First-principles data

[DFT (PBEsol)] CdTl2GeSe4 (I-42m), (001) facet, 6.7 Å film: IP = 5.3 eV
[HISS+SOC] K2IrBr6 (Fm-3m), (111) surface, 5.9 Å film: E_vac − EF = 6.4 eV
[DFT (PBEsol)] Zn2NiRh (Fm-3m), neutral Rh-site vacancy, 32-atom cell, from the pure elements: formation energy = 1.0 eV
[HISS+SOC] Bi2Ca3NaH (Immm): computed Eg^dir = 1.673 eV
[r2SCAN meta-GGA] CrBaS2 (P4/nmm), (100) facet, 11.4 Å film: mean nearest-neighbor separation = 2.581 Å, film thickness (nucleus to nucleus) = 9.572 Å, separation of the closest pair of atoms = 2.376 Å
[PET-MAD-S 1.6+D3(BJ) (machine-learned potential)] MoW3S5Te3 (P1), P substituting for S (site 4 of 5), 1 in 10: substitutional energy = 1.0 eV
[r2SCAN meta-GGA] Cu3FeO6 (Cmmm) (remark: not the ground state): DOS near EF (about ±0.4 eV) = 0.385 states/eV per atom, spin polarization near the Fermi level = 4.94 %, maximum site-projected spin moment = 3.090 Bohr magnetons
[optB88-vdW] ordered AlSb0.5P0.5 (P-4m2): B0 = 62 GPa
[DFT (PBEsol)] CoRuLaB2 (I-4m2), (100) facet, 7.5 Å film: E_vac − EF = 4.1 eV
[PET-MAD-S 1.6 (machine-learned potential)] RaI4 (P-1) (remark: without LO-TO splitting): highest phonon wavenumber at q = 0 (without LO–TO splitting) = 155 1/cm
[WC] RhBi2 (P21/c), (010) surface, 3.4 Å film (remark: doubtful: it includes the strain energy of another functional's geometry): γ_surf = 0.9 J/m²
[DFT (PBEsol)] Fe4Pt3Ni5 (P4/mmm): DOS near EF (about ±0.4 eV) = 1.121 states/eV per atom, spin polarization near the Fermi level = -28.19 %, maximum site-projected spin moment = 2.728 Bohr magnetons
[PET-OMat-S+D3(BJ) (machine-learned potential)] Zn4HgSe2Te3 (Cm), neutral Se-site vacancy (next to 1 Hg and 3 Zn), 30-atom cell, from the pure elements: formation energy = 1.4 eV
[DFT-LDA] SnNiIn (F-43m), neutral In-on-Ni antisite, 24-atom cell, from the pure elements: formation energy = 2.1 eV
[PET-OMat-S (machine-learned potential)] Ni7Pt2FeMn2 (Cmmm), neutral Fe-on-Pt antisite, 24-atom cell, from the pure elements: formation energy = 0.8 eV
[HSEsol] InSc2Se (P6_3/mmc): DOS near EF (about ±0.4 eV) = 0.449 states/eV per atom